According to GGA-PBEsol, Ca4Cl5F3 (Pm, monoclinic) (remark: doubtful: the cell and its end members may not have kept one structure) has a mixing energy relative to CaF2 and CaCl2 in the Pnma structure of 31.22 meV per atom.